r2SCAN+rVV10 with HSE06 band edges run on Ba3Sb2O [#55], Cl replacing O (Cl_O), in the growth environment that most promotes this defect (remark: further charges may be stable) finished: formation energy with Fermi level at valence band top (charge +1) = -0.35 eV
r2SCAN with HSE06 band edges run on B4 ZnO, Ga replacing Zn (Ga_Zn), in the growth environment that most promotes this defect (remark: further charges may be stable) finished: formation energy with Fermi level at valence band top (charge 0) = -0.08 eV
r2SCAN+rVV10 with HSE06 band edges run on h-BN, Ba replacing B (Ba_B), in the growth environment that most promotes this defect finished: formation energy with Fermi level at valence band top (charge +1) = 4.90 eV, formation energy with Fermi level at valence band top (charge 0) = 6.42 eV, formation energy with Fermi level at valence band top (charge -1) = 8.81 eV
r2SCAN with HSE06 band edges run on tetragonal PbTiO3 [#99], interstitial Pb (Pb_i), in the growth environment that most promotes this defect finished: formation energy with Fermi level at valence band top (charge +4) = -0.51 eV, formation energy with Fermi level at valence band top (charge +3) = 0.48 eV
r2SCAN with HSE06 band edges run on Sn2O(SO4) [P-421c], Li on Sn's site, site 8e at 0.02 0.29 0.76, in the growth that favours it most finished: formation energy with Fermi level at valence band top (charge 0) = 0.36 eV
r2SCAN with HSE06 band edges run on α-NaFeO2-type SrHfN2, Hf on the Sr site (Hf_Sr), in the growth environment that most promotes this defect (remark: further charges may be stable) finished: formation energy with Fermi level at valence band top (charge +1) = -1.09 eV, formation energy with Fermi level at valence band top (charge 0) = 0.10 eV
r2SCAN with HSE06 band edges run on Dy2O3 [Ia-3], As on Dy's site, site 8a at 0 0 0, in the growth that favours it most finished: formation energy with Fermi level at valence band top (charge +1) = -0.22 eV
r2SCAN with HSE06 band edges run on double perovskite Ba2InSbO6, H in an interstitial position (H_i), in the growth environment that most promotes this defect finished: formation energy with Fermi level at valence band top (charge 0) = 1.18 eV
r2SCAN with HSE06 band edges run on BaSr2O3 [#164], La replacing Ba (La_Ba), in the growth environment that most promotes this defect (remark: further charges may be stable) finished: formation energy with Fermi level at valence band top (charge +1) = -3.65 eV, formation energy with Fermi level at valence band top (charge 0) = 0.49 eV
r2SCAN+rVV10 with HSE06 band edges run on C16H17N3O4 [#2], H-site vacancy (V_H), 2i site at (0.19, 0.44, 0.7), in equilibrium with the host's decomposition products finished: formation energy with Fermi level at valence band top (charge +1) = 1.19 eV
r2SCAN with HSE06 band edges run on weberite Ca2Sb2O7, W replacing Sb (W_Sb), Wyckoff position 4b at (0, 0, 0.5), most favourable chemical potential limit for the defect (remark: further charges may be stable) finished: formation energy with Fermi level at valence band top (charge +1) = -2.33 eV
r2SCAN with HSE06 band edges run on Na3AsS3 [P213], Gd on Na's site, site 4a at 0.82 0.82 0.82, in the growth that favours it most (remark: further charges may be stable) finished: formation energy with Fermi level at valence band top (charge +2) = -1.28 eV, formation energy with Fermi level at valence band top (charge +1) = 0.55 eV
r2SCAN with HSE06 band edges run on Mg3MoN4 [#31], interstitial N (N_i), chemical potentials set by the host's decomposition products (remark: further charges may be stable) finished: formation energy with Fermi level at valence band top (charge +3) = 1.20 eV
r2SCAN with HSE06 band edges run on tetragonal YNbO4 [#88], Cl replacing O (Cl_O), in the growth environment that most promotes this defect finished: formation energy with Fermi level at valence band top (charge +1) = -1.72 eV
r2SCAN with HSE06 band edges run on Ca2PdO4 [#55], Pd on the Ca site (Pd_Ca), chemical potentials set by the host's decomposition products finished: formation energy with Fermi level at valence band top (charge 0) = 0.80 eV
r2SCAN with HSE06 band edges run on β-Si3N4, Ta in an interstitial position (Ta_i), in the growth environment that most promotes this defect finished: formation energy with Fermi level at valence band top (charge +5) = 1.04 eV, formation energy with Fermi level at valence band top (charge +4) = 0.18 eV, formation energy with Fermi level at valence band top (charge +3) = 0.22 eV, formation energy with Fermi level at valence band top (charge +2) = 0.95 eV
r2SCAN with HSE06 band edges run on ZnInGaO4 [#63], Ga on the In site (Ga_In), in the growth environment that most promotes this defect finished: formation energy with Fermi level at valence band top (charge 0) = 0.64 eV
r2SCAN with HSE06 band edges run on MgAgSb [I-4c2], interstitial Mg, in the growth that favours it most (remark: further charges may be stable) finished: formation energy with Fermi level at valence band top (charge +2) = 1.20 eV, formation energy with Fermi level at valence band top (charge +1) = 1.48 eV, formation energy with Fermi level at valence band top (charge 0) = 1.78 eV
r2SCAN with HSE06 band edges run on orthorhombic BiB3O6, Gd replacing Bi (Gd_Bi), in the growth environment that most promotes this defect (remark: further charges may be stable) finished: formation energy with Fermi level at valence band top (charge 0) = 0.11 eV
r2SCAN with HSE06 band edges run on n = 2 Ruddlesden–Popper Sr3Ti2O7, Al replacing Ti (Al_Ti), in the growth environment that most promotes this defect finished: formation energy with Fermi level at valence band top (charge +1) = 0.34 eV, formation energy with Fermi level at valence band top (charge 0) = 0.98 eV
r2SCAN with HSE06 band edges run on Ag2SiO3 [#19], Al replacing Si (Al_Si), chemical potentials set by the host's decomposition products (remark: further charges may be stable) finished: formation energy with Fermi level at valence band top (charge 0) = 1.03 eV
r2SCAN with HSE06 band edges run on Ag2PO3F [#15], interstitial Ag (Ag_i), in the growth environment that most promotes this defect (remark: further charges may be stable) finished: formation energy with Fermi level at valence band top (charge +1) = -0.43 eV
r2SCAN with HSE06 band edges run on orthorhombic Ba2SiO4 [Pnma], Ni on Si's site, in the growth that favours it most finished: formation energy with Fermi level at valence band top (charge +2) = -0.82 eV, formation energy with Fermi level at valence band top (charge +1) = -0.46 eV, formation energy with Fermi level at valence band top (charge 0) = 0.80 eV
r2SCAN with HSE06 band edges run on orthorhombic SrBi2Nb2O9, W replacing Nb (W_Nb), in the growth environment that most promotes this defect finished: formation energy with Fermi level at valence band top (charge +1) = -2.44 eV
r2SCAN+rVV10 with HSE06 band edges run on ZnTe [F-43m], Hf on Zn's site, in the growth that favours it most finished: formation energy with Fermi level at valence band top (charge -4) = 12.60 eV
r2SCAN+rVV10 with HSE06 band edges run on ordered Hg0.25Cd0.75Cl2 [#166], Mn replacing Cd (Mn_Cd), chemical potentials set by the host's decomposition products finished: formation energy with Fermi level at valence band top (charge +1) = -1.15 eV, formation energy with Fermi level at valence band top (charge 0) = 0.00 eV
r2SCAN with HSE06 band edges run on BaIn2O4 [P21/m], Gd on In's site, site 2e at 0.35 0.25 0.87, in the growth that favours it most finished: formation energy with Fermi level at valence band top (charge 0) = 0.40 eV
r2SCAN with HSE06 band edges run on ordered Hf0.75Zr0.25O2 [#2], Mn replacing Hf (Mn_Hf), Wyckoff position 2i (0.22, 0.21, 0.98), at the chemical potential limit that most favours the defect (remark: further charges may be stable) finished: formation energy with Fermi level at valence band top (charge +3) = 0.41 eV, formation energy with Fermi level at valence band top (charge +1) = 0.54 eV, formation energy with Fermi level at valence band top (charge 0) = 1.21 eV, formation energy with Fermi level at valence band top (charge -1) = 3.65 eV, formation energy with Fermi level at valence band top (charge -2) = 6.75 eV
r2SCAN with HSE06 band edges run on Ag3BiO3 [#80], Sn replacing Bi (Sn_Bi), 8b site (0.1, 0.78, 0.63), in equilibrium with the compound's decomposition products finished: formation energy with Fermi level at valence band top (charge +1) = 0.57 eV
r2SCAN with HSE06 band edges run on Ba2Zr7O16 [#148], Mn replacing Zr (Mn_Zr), Wyckoff site 3a, (x, y, z) = (0, 0, 0), atomic chemical potentials minimizing the defect formation energy finished: formation energy with Fermi level at valence band top (charge +3) = -1.00 eV, formation energy with Fermi level at valence band top (charge 0) = 1.43 eV
r2SCAN with HSE06 band edges run on Zn3InGaO6 [R3m], In on Zn's site, site 3a at 0 0 0.52, in the growth that favours it most (remark: further charges may be stable) finished: formation energy with Fermi level at valence band top (charge 0) = 0.31 eV
r2SCAN with HSE06 band edges run on scheelite HfGeO4, Al replacing Ge (Al_Ge), in the growth environment that most promotes this defect finished: formation energy with Fermi level at valence band top (charge +3) = 1.09 eV, formation energy with Fermi level at valence band top (charge 0) = 1.87 eV, formation energy with Fermi level at valence band top (charge -1) = 3.02 eV